Calculated properties

hybrid DFT (HSE06) predicts that near-interfacial O_i defect in an a-HfO2/a-InGa3Zn2O8 stack (0.4 Å into the amorphous InGa3Zn2O8 from interface 2, bonded to 1 Ga + 1 Hf + 1 O at charge 0, bonded to 1 Ga + 2 Hf + 1 Zn at charge -2) (remark: one site in one model; the glass itself may hold the carrier; this method missed its lab check; includes rebonding) has a 1D configuration coordinate offset ΔQ, charge states 0/-2 of 11.3 amu^½ Å.
hybrid DFT (HSE06) predicts that a Sc-on-Al substitution in sapphire (Al2O3) (μ_tot(q = +1) = 1 μB, μ_tot(q = 0) = 0 μB) has a mass-weighted lattice relaxation ΔQ between the +1 and 0 charge states of 1.90 amu^½ Å and a largest shift in atomic position between the relaxed +1 and 0 charge states of 0.27 Å.
DD-r²SCAN predicts that a missing Hf atom adjacent to the H interstitial in monoclinic HfO2 (overall spin moment 0 μB when the defect charge is +1, 1 μB when it is 0, metastable arrangement when it is +1) (remark: may be a broken-symmetry spin state) has a mass-weighted lattice relaxation ΔQ between the +1 and 0 charge states of 3.46 amu^½ Å and a largest shift in atomic position between the relaxed +1 and 0 charge states of 0.15 Å.
DD-r²SCAN gives a Mg-on-Si substitution adjacent to a missing O atom in α-quartz SiO2 in P3_221 (overall spin moment 0 μB when the defect charge is 0, 1 μB when it is -1, metastable arrangement when it is -1) a mass-weighted lattice relaxation ΔQ between the 0 and -1 charge states of 11.05 amu^½ Å and a largest shift in atomic position between the relaxed 0 and -1 charge states of 1.00 Å.